Compound; Symmetry; Functional; NV (300 K) [cm^-3]; E(VB) − E(VB−1) in the spin channel of the valence-band maximum [eV]; Energy offset to the valence-band maximum of the other spin channel [eV]
PdYbF6; R-3; r²SCAN; 1e+20; 0.56; 1.14